compound  space group  case  method  volume [Å³ per atom]
monoclinic NbTaW2  P2/m, no. 10  -  PBEsol  16
orthorhombic In6PSb5  C222, no. 21  at 2 GPa  LDA  31